HSE06 at r2SCAN's lattice run on zincblende gallium antimonide (F-43m, #216), Ga on the Sb site complexed with H in an interstitial position, q = -1, point group Cs, approximately C_3v finished: smallest bond length r(H–Ga) at the defect centre (64-site cell, one-point Brillouin-zone sampling) = 1.624 Å
r2SCAN run on rocksalt magnesia, substitutional Ga impurity at the Mg site complexed with H in an interstitial position, C3v-symmetric defect, net charge -2 finished: H-Ga bond distance at the defect in the 78-site cell with one k-point = 1.693 Å, total magnetic moment (spin contribution) = 0 μB